Simulation summary

| Formula | Space group | Case | Method | Remark | E_form [eV/atom] | experiment |
|---|---|---|---|---|---|---|
| ZrV2N | P4/nmm | - | DFT (r2SCAN) | - | -0.97 | - |
| V2Ga3Si | Fdd2 | - | r2SCAN-L | doubtful: it includes the strain energy of another functional's geometry | -0.07 | - |
| Pd3Pt9Al4 | Amm2 | - | rSCAN | doubtful: it includes the strain energy of another functional's geometry | -0.72 | - |
| PtSeS | Pm | Pm order with 46% unlike pairs | rev-vdW-DF2 | - | -0.41 | - |
| SiSe2 | P6_3/mmc | - | r2SCAN+D3(BJ) | doubtful: it relaxed to a cell whose proportions differ from the given one's by over 8% | 0.04 | SiSe2 (phase not stated): formation enthalpy = -177.6 kJ/mol (single crystal, 298.15 K, fluorine combustion calorimetry) |
| Ti4CoO8 | C2/m | - | DFT (PBEsol) | - | -2.66 | - |
| Pb3CdSSe3 | P4mm | - | PET-OMat-S (machine-learned potential) | - | -0.51 | - |
| CaTiPb2O6 | F-43m | - | SevenNet-l3i5 (machine-learned potential) | - | -1.89 | - |
| Mn8FeCoZn2 | I4/mmm | - | PET-OMat-S (machine-learned potential) | not the ground state | 0.04 | - |
| Pd5Al | Pmmn | - | DFT (PBEsol) | - | -0.44 | - |
| PuCo3C | Pm-3m | - | DFT-LDA | - | -0.06 | - |
| D022 TiAl3 | - | - | LAK | - | -0.43 | formation enthalpy = -149.6 kJ/mol (from fcc Al and alpha-Ti) |